{"compound": "Pt4Ni3Al2", "space_group": "C2/m", "method": "HSE06", "electronic DOS in a window of about ±0.4 eV centered on the Fermi energy [states/eV per atom]": 0.566}
{"compound": "intermetallic Sc4TiAl3", "space_group": "P4/mmm", "method": "HSE06", "electronic DOS in a window of about ±0.4 eV centered on the Fermi energy [states/eV per atom]": 0.374, "spin polarization ratio near the Fermi energy [%]": -7.16, "largest atomic spin magnetic moment [Bohr magnetons]": 2.031}
{"compound": "Hf4InGaN2 (hafnium indium gallium nitride)", "space_group": "P-6m2", "method": "HISS", "electronic DOS in a window of about ±0.4 eV centered on the Fermi energy [states/eV per atom]": 0.266}
{"compound": "Ni2AuCuSn4", "space_group": "P-3m1", "system": "Cd substituting for Sn (next to 3 Cu and 3 Ni), 1 in 16", "method": "r2SCAN+SOC", "electronic DOS in a window of about ±0.4 eV centered on the Fermi energy [states/eV per atom]": 0.438}
{"compound": "intermetallic Fe5PtPd2Ni2", "space_group": "P4mm", "method": "r2SCAN", "electronic DOS in a window of about ±0.4 eV centered on the Fermi energy [states/eV per atom]": 0.645, "spin polarization ratio near the Fermi energy [%]": -57.78, "largest atomic spin magnetic moment [Bohr magnetons]": 3.100}
{"compound": "LaHfP2 (lanthanum hafnium phosphide)", "space_group": "R-3m", "system": "neutral P-site vacancy, 28 atoms per supercell", "method": "r2SCAN", "electronic DOS in a window of about ±0.4 eV centered on the Fermi energy [states/eV per atom]": 0.368}
{"compound": "TiMo3Se7Te", "space_group": "P1", "system": "neutral antisite Mo on the Se sublattice (site 2 of 7), 24 atoms per supercell", "method": "HISS", "remark": "doubtful: the average over energy may be far from the value at the Fermi level itself, and can even change the other way", "electronic DOS in a window of about ±0.4 eV centered on the Fermi energy [states/eV per atom]": 0.113}
{"compound": "WMo3CrC5 (tungsten molybdenum chromium carbide)", "space_group": "Amm2", "method": "vdW-DF-C09", "electronic DOS in a window of about ±0.4 eV centered on the Fermi energy [states/eV per atom]": 0.249}